Simulation summary

gas-phase reaction RuCl3 → RuCl2 + Cl; r2SCAN-D4//PBE0-D3(BJ) (remark: not checked against measurements; spin-orbit coupling is treated only roughly); molar reaction enthalpy at 298 K: 276.1 kJ mol⁻¹